First-principles data

* missing oxygen atom near the interface of o-Hf0.5Zr0.5O2(100) on a-Al2O3, 5.9 Å into the orthorhombic Hf0.5Zr0.5O2 from interface 1, at a site bonded to 1 Hf + 2 Zr: HSE (remark: one site in one model; a metastable level; this method missed its lab check; includes rebonding) vertical level above valence band of orthorhombic Hf0.5Zr0.5O2 (charge -1 to -2) 5.84 eV, relaxation energy after the vertical transition (charge -1 to -2) 0.87 eV, vertical level above valence band of orthorhombic Hf0.5Zr0.5O2 (charge -2 to -1) 4.17 eV, relaxation energy after the vertical transition (charge -2 to -1) 0.81 eV, mass-weighted displacement ΔQ between the charge states (-1/-2) 6.1 amu^½ Å